DFT results

hybrid DFT (HSE06) run on gallium aluminum antimonide (Ga7AlSb8) (F-43m), antisite Sb on the Al sublattice (Sb_Al) (remark: further charges may be stable) finished: emission FWHM at 300 K for hole capture in charge state +1 = 0.18 eV
DFT (r2SCAN) run on niobium arsenide (NbAs) (I41md), isolated V solute atom (remark: it replaces Nb; with a chemical potential of -1.35 eV for the replaced atom) finished: heat of solution with respect to the pure elemental solute = -0.59 eV
DFT (r2SCAN) run on CsCl-type HfOs finished: DOS at the Fermi level (SOC included) = 0.12 per eV per atom, E_coh with spin-orbit coupling = 7.69 eV/atom
r2SCAN+rVV10 run on chromium tantalum sulfide (CrTa2S6) (C2/m) finished: magnetic moment on the chromium atom = 2.54 μ_B, magnetic moment on the tantalum atom = -0.06 μ_B
r2SCAN with HSE06 band edges run on Zr3GeO8 (I-42m), Zr vacancy, site 4d at 0 0.5 0.25 finished: number of unpaired electrons per defect of charge -4 = 0.00
hybrid DFT (HSE06) run on magnesium arsenide (MgAs2) (I4122), S on the As site (S_As) (remark: further charges may be stable) finished: (+1/-1) defect level above the top of the valence band = 1.29 eV, (+1/-1) defect level below the bottom of the conduction band = 0.20 eV
r2SCAN+rVV10 run on monoclinic NbTe2(10-1), Te termination above Nb finished: shift of the outer Te atoms toward the vacuum, relative to the slab midplane = -0.09 Å
r2SCAN with HSE06 band edges run on calcium copper antimonide (CaCuSb) (P63/mmc), antisite Cu on the Ca sublattice (Cu_Ca), in the growth environment that most promotes this defect finished: formation energy with the Fermi level at midgap = 0.69 eV
DFT (r2SCAN) run on LaMnSi2 (Cmcm), dilute V solute (remark: it replaces Mn; with a chemical potential of -0.53 eV for the replaced atom) finished: heat of solution with respect to the pure elemental solute = -0.60 eV
DFT (r2SCAN) run on chalcopyrite GaAlN2, neutral Ga vacancy (V_Ga), under gallium-rich conditions finished: formation energy E_f = 7.43 eV
DFT (r2SCAN) run on GdCuO2 (P63/mmc), (10-12) surface, ending in half a plane of O over half a plane of O and CuO finished: surface energy γ = 1.09 J m⁻²
r2SCAN+rVV10 run on Ba4PdAs (P2/m) finished: shortest Ba–Pd distance = 3.17 Å, shortest Ba–As distance = 3.20 Å
r2SCAN with HSE06 band edges run on Sr2MgTeO6 (C2/m), Mg vacancy, in the growth that favours it most finished: formation energy E_f of the defect with charge +2 for a Fermi level at the top of the valence band = 2.21 eV, formation energy E_f of the defect with charge -1 for a Fermi level at the top of the valence band = 4.54 eV, formation energy E_f of the defect with charge -2 for a Fermi level at the top of the valence band = 5.84 eV
DFT (r2SCAN) run on Mn-Co-Al compound Mn3CoAl4 (P4/mmm), (100) surface plane, Mn3Co termination above 4 Al finished: electron work function = 3.90 eV
r2SCAN with HSE06 band edges run on Ba2Ca(BO3)2 (C2/m), B vacancy (V_B) (remark: further charges may be stable) finished: (+2/+1) defect level above the top of the valence band = 0.57 eV, (+2/+1) defect level below the bottom of the conduction band = 5.33 eV, (+1/-1) defect level above the top of the valence band = 2.15 eV, (+1/-1) defect level below the bottom of the conduction band = 3.75 eV, (-1/-3) defect level above the top of the valence band = 2.89 eV, (-1/-3) defect level below the bottom of the conduction band = 3.01 eV
hybrid DFT (HSE06) run on Lu6Ge4O17 (P2/c), (001) surface, ending in Lu over O and O, from the bulk band edges finished: electron affinity χ = 1.00 eV
r2SCAN with HSE06 band edges run on scandium vanadium oxide (ScVO4) (Cmcm), O vacancy (Vac_O), at (0, 0.24, 0.04), Wyckoff 8f, defect E_form minimized over allowed chemical potentials (remark: further charges may be stable) finished: formation energy E_f of the defect with charge +2 for a Fermi level at the top of the valence band = -3.09 eV, formation energy E_f of the defect with charge +1 for a Fermi level at the top of the valence band = -0.84 eV, formation energy E_f of the defect with charge 0 for a Fermi level at the top of the valence band = 2.84 eV
r2SCAN+rVV10 run on C7H3NO4Pb(10-1) (P21/c), H (out of OH2) termination above O (out of CO), CH, C, O, a half-occupied layer of Pb2C4, O, C (out of CO), C, OH (out of OH2) and N, from the bulk band edges finished: valence band maximum below the vacuum level = 6.21 eV
DFT (r2SCAN) run on β-Ga2O3 (C2/m), Be on Ga's site next to Li on Ga's site (remark: the host may rearrange around Be_Ga–Li_Ga(+1)) finished: (+1/0) defect level above the top of the valence band = 0.18 eV
r2SCAN+rVV10 run on Mg4Te3S(110) (Pmn21), MgS termination above MgTe, from the bulk band edges finished: valence band maximum below the vacuum level = 6.00 eV
DFT (r2SCAN) run on lanthanum zinc germanide (La2Zn6Ge3) (P-62m), (11-21) surface plane, a half-occupied layer of Zn termination above Ge finished: electron work function = 4.27 eV
r2SCAN with HSE06 band edges run on rhombohedral SmOF, Sm self-interstitial (Sm_i) finished: emission FWHM at 300 K for hole capture in charge state +2 = 0.58 eV
hybrid DFT (HSE06) run on baddeleyite (ZrO2), defect pair of Ca on the Zr site and an interstitial H atom (Ca_Zr–H_i) (remark: the host may rearrange around Ca_Zr–H_i(+1); shallow levels aren't counted) finished: highest stable q = 1 e
DFT (r2SCAN) run on diopside (CaMgSi2O6), (010) surface plane, a half-occupied layer of O termination above Ca, from the bulk band edges finished: electron affinity χ = 1.70 eV